First-principles data

Within transition-state theory on optB88-vdW//r2SCAN+rVV10, tricarbonyl(1,3-cyclohexadiene)ruthenium adsorbed on a full inhibitor layer of acetic acid (bound by AcOH + OH* → C2H3O2* + H2O; 3.4 per nm²), less one molecule per cell, on OH-terminated amorphous SiO2 (4.1 OH nm⁻²) (1.45 nm² cell) (remark: not checked against measurements; one patch of a glass that a learned potential made; the slab has a lower form; with estimated vibrations) is found to have a Arrhenius activation energy of molecular desorption (250 °C) of 0.75 eV, a log10 of the rate constant of molecular desorption in s⁻¹ (150 °C) of 9.1, a log10 of the rate constant of molecular desorption in s⁻¹ (250 °C) of 10.8 and a log10 of the rate constant of molecular desorption in s⁻¹ (350 °C) of 12.0.